| Compound | Symmetry | Case | Method | Result | experiment |
|---|---|---|---|---|---|
| Cu3Pt | Pm-3m | - | DFT (r2SCAN) | lattice constant a 3.689 Å; density 12.76 g/cm³; mean distance to the nearest neighbour 2.608 Å; shortest distance between two atoms 2.608 Å | a = 3.68 Å (cP4) |
| CaCuO2 | P4/mmm | Mg substituting for Cu, 12.5% Mg | DFT (r2SCAN) | lattice constant a 3.848 Å; lattice constant c 3.161 Å; mean distance from the doped site to its 4 nearest neighbours 1.967 Å; change in volume per atom 0.705 % | - |
| Co4FeZr | F-43m | Pt_Fe defect, site fraction 1/4 | DFT (r2SCAN) | lattice constant a 6.755 Å; mean distance from the doped site to its 16 nearest neighbours 2.831 Å; change in volume per atom 0.815 % | - |
| Al32P20SiAs11 | Cm | - | DFT (r2SCAN) | lattice constant a 13.60 Å; lattice constant b 15.62 Å; lattice constant c 12.91 Å | - |
| chalcopyrite silver aluminum selenide | I-42d | Zn_Ag defect, site fraction 1/10 | DFT (r2SCAN) | lattice constant a 5.984 Å; lattice constant c 11.04 Å; mean distance from the doped site to its 4 nearest neighbours 2.551 Å; change in volume per atom 0.369 % | - |
| Lu2C3N6 | R-3c | Ca_Lu defect, site fraction 1/8 | DFT (r2SCAN) | lattice constant a 6.277 Å; lattice constant c 29.66 Å; mean distance from the doped site to its 6 nearest neighbours 2.429 Å; change in volume per atom 0.967 % | - |
| stannite copper zinc germanium sulfide | - | - | DFT (r2SCAN) | lattice constant a 5.281 Å; lattice constant c 10.62 Å | a = 5.342, c = 10.513 Å (stannite, 300 K) |
| V4GeSiN2 | P-6m2 | Ga_Ge defect, site fraction 1/4 | DFT (r2SCAN) | lattice constant a 2.943 Å; lattice constant c 12.06 Å; mean distance from the doped site to its 12 nearest neighbours 2.798 Å; change in volume per atom -0.021 % | - |